Computed values

We ran r2SCAN+rVV10 on an α-In2Se3-type monolayer of AlGaS2Se (S-Al-Se-Ga-S from the bottom) (relaxed from a polar start, fourfold metal below and sixfold above) (remark: not checked against measurements; another form is lower than the polar one) and found that its thickness between its outer atomic planes is 6.05 Å, its height of the middle anion above the metals' mean is 0.314 Å, its out-of-plane 2D polarization (positive upward) is -15.37 pC/m and its electrostatic potential step (vacuum above minus below) is -1.736 V.